Crystal  Method  Spin-orbit-induced spin splitting in the valence band [meV]  CB spin splitting [meV]
sillenite-type Bi₁₂SiO₂₀  r2SCAN + spin-orbit coupling  6  400